compound; space group; case; method; mean outward shift of the defect site's first shell of neighbours [Å]; largest shift of a host atom [Å]
tetragonal YCoGa5 intermetallic; P4/mmm; neutral Co-on-Ga antisite defect (12-fold site), simulation box of 28 atoms; GGA-PBE; -0.089; 0.155
trigonal Mo3WS4Se4; P3m1; neutral S vacancy defect (site 3 of 4), simulation box of 36 atoms; PBE+D3(BJ); 0.007; 0.088
monoclinic BiSbSeTe2; Cm; neutral Sb-on-Se antisite defect (6-fold site), simulation box of 30 atoms; PBE+D3(BJ); 0.023; 0.083
cubic Fe3AlH (iron aluminum hydride); Pm-3m; neutral Fe vacancy defect, simulation box of 40 atoms; GGA-PBEsol; -0.360; 0.360
monoclinic Hf4SSe6Te; Pm; neutral Se vacancy defect (site 2 of 6), simulation box of 24 atoms; PBE+D3(BJ); 0.047; 0.103
trigonal TiWCu intermetallic; P3m1; neutral Ti-on-W antisite defect, simulation box of 27 atoms; GGA-PBE; 0.004; 0.068
IrNi7Ge2Si6; Pm; neutral Si-on-Ge antisite (next to 1 Ir, 5 Ni and 2 Si), 32-atom cell; GGA-PBE; -0.042; 0.073
WMoCuAl5; P4/mmm; neutral Al-on-Cu antisite, 32-atom cell; GGA-PBEsol; 0.019; 0.069
cubic CoSbS; P2_13; neutral S-on-Sb antisite defect, simulation box of 24 atoms; r²SCAN; -0.151; 0.171
rhombohedral YScO3 (yttrium scandium oxide); R3c; neutral Y vacancy defect, simulation box of 30 atoms; GGA-PBEsol; 0.327; 0.389
trigonal H2CdO2; P-3m1; neutral Cd vacancy defect, biaxially strained by -1.6% in the (0001) plane (ordered-cell indices), supercell of 45 atoms; PBE+D3(BJ); 0.189; 1.500
trigonal InGa3Se4 (indium gallium selenide); P3m1; neutral In vacancy defect, simulation box of 32 atoms; PBE+D3(BJ); -0.077; 0.751
LiPd2Sb; Fm-3m; neutral Li-on-Pd antisite, 32-atom cell; GGA-PBE; 0.030; 0.033
orthorhombic ZrCr2N3 (zirconium chromium nitride); Fmmm; neutral Zr vacancy defect, simulation box of 24 atoms; GGA-PBEsol; 0.047; 0.218
tetragonal KRbBrI; P4/mmm; neutral I vacancy defect, simulation box of 32 atoms; GGA-PBE; -0.060; 0.114
rhombohedral Pb2HfZrO6 (lead hafnium zirconium oxide); R3m; neutral O vacancy defect (3-fold site), simulation box of 30 atoms; GGA-PBE; -0.018; 0.442
GaInO3 II; -; neutral In vacancy defect, simulation box of 30 atoms; GGA-PBEsol; 0.249; 0.250
wurtzite CdTe; P63mc; neutral Te-on-Cd antisite, 36-atom cell; r²SCAN; 0.204; 0.290
tetragonal Cd2SSe; P4/mmm; neutral S vacancy defect, simulation box of 32 atoms; GGA-PBEsol; 0.149; 0.155
orthorhombic ZrGeTe4; Cmc2_1; neutral Ge-on-Zr antisite defect, simulation box of 36 atoms; r²SCAN; 0.006; 0.542
rhombohedral LaBa2SbO6; R-3; neutral Sb-on-La antisite defect, simulation box of 40 atoms; GGA-PBEsol; -0.075; 0.134
monoclinic Sb6SSe4Te4; Cm; neutral Sb vacancy defect (site 1 of 4), simulation box of 30 atoms; r²SCAN+D3(BJ); 0.154; 0.576
GaAlN2; P3m1; neutral N vacancy (next to 1 Al and 3 Ga), 36-atom cell; GGA-PBE; -0.062; 0.103
tetragonal ZrSiO; P4/nmm; neutral Si vacancy defect, simulation box of 24 atoms; r²SCAN; -0.162; 0.162
TiTa2NbCo8; P3m1; neutral Co vacancy (site 3 of 4), 36-atom cell; GGA-PBEsol; -0.098; 0.139
hexagonal NbSSe; P-6m2; neutral Nb vacancy defect (next to 6 S), simulation box of 24 atoms; PBE+D3(BJ); 0.030; 0.080
tetragonal TaVN (tantalum vanadium nitride); P4/nmm; neutral Ta vacancy defect, simulation box of 24 atoms; r²SCAN; 0.075; 0.169
trigonal NbMoC2 (niobium molybdenum carbide); P-3m1; neutral Nb vacancy defect, simulation box of 36 atoms; r²SCAN; 0.110; 0.169
2H-GaCuO2; P6_3/mmc; neutral Ga vacancy defect, -1% biaxial strain in the (0001) plane, 32-atom supercell; GGA-PBE; 0.120; 0.142
tetragonal MgZnO2 (magnesium zinc oxide); P4/mmm; neutral Zn vacancy defect, simulation box of 32 atoms; r²SCAN; 0.134; 0.139
cubic MoOSe; P2_13; neutral Mo-on-Se antisite defect, simulation box of 24 atoms; GGA-PBEsol; 0.040; 0.333
monoclinic SnSi4CGe4; Cm; neutral Ge vacancy defect (site 4 of 4), simulation box of 30 atoms; GGA-PBEsol; -0.557; 0.955